1. C4H4Cl2HgN2O (space group P2_1/c, No. 14), P = 4.5 GPa: optB86b-vdW calculated minimum direct band gap 2.865 eV
2. SrZnBiF (space group P4/nmm, No. 129), +1% biaxial strain parallel to (001): r2SCAN+SOC atomic volume 23.0 Å³ per atom
3. ordered Cd0.2Zn0.8S0.4Se0.6 (space group I-4m2, No. 119): DFT (PBEsol) atomic volume 22.1 Å³ per atom
4. MnFeRhGe (space group F-43m, No. 216), -2.4% biaxial strain parallel to (111): DFT-LDA orbital part of the moment on the most strongly magnetic element 0.037 Bohr magnetons
5. YVNO (space group P4/mmm, No. 123): r2SCAN meta-GGA formation energy from the elements -2.11 eV/atom
6. Ru2CoNiSi4 (space group Cmmm, No. 65), +1.5% biaxial strain parallel to (010): DFT-LDA (remark: doubtful: the average over energy may be far from the value at the Fermi level itself, and can even change the other way) DOS within ~0.2 eV of E_F 0.653 states/eV per atom
7. CaBi2O6 (space group P-31m, No. 162): mBJ harmonic mean of the directional hole effective masses 5.057 m_e
8. CuAgIrBr6 (space group R3, No. 146), -2.4% biaxial strain parallel to (0001): HSE06+D3(BJ) largest single-site spin moment (m_max) 0.374 Bohr magnetons
9. HfSb (space group Fm-3m, No. 225): PET-OMat-S (machine-learned potential) formation energy from the elements -0.29 eV/atom
10. Pb3S2Se (space group P6_3/mmc, No. 194): vdW-DF3-opt1 effective mass of electrons 0.27 m_e
11. BeCu3O4 (space group P-43m, No. 215): HSE03+SOC atomic volume 9.9 Å³ per atom
12. C6H6O7 (space group P2_12_12_1, No. 19), P = 1.5 GPa: DD-r2SCANH calculated minimum direct band gap 8.801 eV
13. NdPd2Pb2 (space group I4/mmm, No. 139): mBEEF (remark: not the ground state) atomic volume 24.9 Å³ per atom
14. TiNiCo2 (space group P4/mmm, No. 123): r2SCAN meta-GGA (remark: doubtful) mass density 8.052 g/cc, mean NN distance 2.504 angstrom, lattice parameter a 3.542 angstrom, unit-cell edge length c 3.689 angstrom, mean Ni-site bond distance (CN = 12) 2.540 angstrom
15. RhLi7 (space group Fm-3m): DFT-LDA atomic volume 14.6 Å³ per atom
16. Ca2Ir4InGe3 (space group P-4m2, No. 115), ε_[001] = -1.2%, uniaxial: HSE06 hybrid DFT atomic volume 18.6 Å³ per atom
17. Sr2VSe4 (space group I4/mmm): MGGAC DOS within ~0.2 eV of E_F 0.356 states/eV per atom, spin polarization near the Fermi level 83.01 %, largest single-site spin moment (m_max) 1.515 Bohr magnetons
18. Ga2Al3N3P2 (space group R3m, No. 160): MS0 DOS within ~0.2 eV of E_F 0.043 states/eV per atom
19. HfTa3Nb3C7 (space group R3m): SevenNet-0 (machine-learned potential) min. optical phonon freq. at Γ (imag. as negative) 59.09 1/cm
20. Hf2WAl2Ga (space group C2/m), +6.75% shear strain between [001] and [010]: HISS+SOC DOS within ~0.2 eV of E_F 0.429 states/eV per atom, strain energy 26.00 meV per atom, shearing stress 7.141 GPa
21. Nb2MoO8 (space group Cmm2, No. 35), ε_[010] = -3.6%, uniaxial: DFT (PBEsol) strain energy 16.05 meV per atom, applied uniaxial stress (σ > 0 for tension) -9.886 GPa
22. C10H6N4O4 (space group Fmmm), at 1.5 GPa: r2SCAN+D3(BJ) first-shell N bond distance (max.) 1.055 angstrom, relative change in volume ΔV/V_0 -6.330 %
23. Mg5SSeTe3 (space group R3m), -2.4% uniaxial strain along [1-100]: r2SCAN meta-GGA effective mass of electrons 0.24 m_e
24. Nb2MoNi (space group P4/mmm, No. 123): MACE-MPA-0 (machine-learned potential) Hill-averaged shear modulus G_H 51.48 GPa, Hill-averaged Young's modulus 141.5 GPa, elastic stiffness constant C11 283.7 GPa, elastic stiffness constant C12 150.2 GPa, elastic stiffness constant C13 140.2 GPa, elastic stiffness constant C33 260.4 GPa